Calculated properties

[r2SCAN+rVV10] C₈H₂₄Cl₂N₄ (P2₁/c, #14): dE_g/dP = 286 meV/GPa, calculated hydrostatic deformation potential of the gap (dE_g/dlnV) = -3.18 eV, calculated direct band gap deformation potential ∂Eg,dir/∂ln V = -3.18 eV, bulk modulus = 11.1 GPa
[r²SCAN] Cs2GeO3 (P21/c): hole effective mass at 31 degrees from the direction perpendicular to the bc plane = 32 m0
[r²SCAN] K2Ca4Si8O21 (P-1): electron effective mass me* at 19° to [011] = 0.48 m0, electron effective mass me* at 24° to [110] = 0.50 m0, electron effective mass me* at 15° to [11̄1] = 0.53 m0
[r²SCAN] Am₂O₆Th (P3̄m1, #164): Am magnetic moment = 4.86 μ_B